Compound & Space group & Case & Functional & Result \\
\hline
SrZnO$_2$ & Pnma & - & full matrix elements in PBEsol, on HSE06's bands & electron mobility calculated with full electron–phonon matrix elements 120 cm²/Vs; mobility of holes computed using the full matrix elements 4 cm²/Vs \\
CdGaAlS$_4$ & I$\bar{4}$ & - & full matrix elements in PBEsol, on HSE06's bands & electron mobility calculated with full electron–phonon matrix elements 220 cm²/Vs \\
Li$_2$Tl$_2$GeTe$_4$ & Fmm2 & - & full matrix elements in PBEsol, on HSE06's bands & electron mobility calculated with full electron–phonon matrix elements 33 cm²/Vs \\
Zn4O3Se & I-42m & - & full matrix elements in PBEsol, on HSE06's bands & electron mobility calculated with full electron–phonon matrix elements 630 cm²/Vs \\
SrCa$_4$O$_5$ & I4/m & carriers: electrons & full matrix elements in PBEsol, on HSE06's bands & electron mobility calculated with full electron–phonon matrix elements 59 cm²/Vs \\
chalcopyrite AgGaS$_2$ & I$\bar{4}$2d & - & full matrix elements in PBEsol, on HSE06's bands & electron mobility calculated with full electron–phonon matrix elements 480 cm²/Vs \\
MgSc$_2$Se$_4$ spinel & - & - & full matrix elements in PBEsol, on HSE06's bands & electron mobility calculated with full electron–phonon matrix elements 78 cm²/Vs \\
Sr$_3$CaO$_4$ & Pm$\bar{3}$m & - & full matrix elements in PBEsol, on HSE06's bands & electron mobility calculated with full electron–phonon matrix elements 27 cm²/Vs \\
K$_2$CuP & Cmcm & - & full matrix elements in PBEsol, on HSE06's bands & electron mobility calculated with full electron–phonon matrix elements 58 cm²/Vs \\
Si2BP & I-42d & - & full matrix elements in PBEsol, on HSE06's bands & electron mobility calculated with full electron–phonon matrix elements 1000 cm²/Vs \\
CdZnS$_2$ & P$\bar{4}$m2 & - & full matrix elements in PBEsol, on HSE06's bands & electron mobility calculated with full electron–phonon matrix elements 400 cm²/Vs \\
ZnAlAsS & R3m & - & full matrix elements in PBEsol, on HSE06's bands & electron mobility calculated with full electron–phonon matrix elements 590 cm²/Vs \\
ordered In$_{0.5}$Ga$_{0.5}$AlO$_{3}$ & C2/c & - & full matrix elements in PBEsol, on HSE06's bands & electron mobility calculated with full electron–phonon matrix elements 120 cm²/Vs \\
SrZn2O3 & Immm & - & full matrix elements in PBEsol, on HSE06's bands & electron mobility calculated with full electron–phonon matrix elements 130 cm²/Vs \\
zinc-blende GaN & F$\bar{4}$3m & carriers: electrons & full matrix elements in PBEsol, on HSE06's bands & electron mobility calculated with full electron–phonon matrix elements 2200 cm²/Vs \\
MgBeTe$_2$ & I$\bar{4}$2d & - & full matrix elements in PBEsol, on HSE06's bands & electron mobility calculated with full electron–phonon matrix elements 240 cm²/Vs \\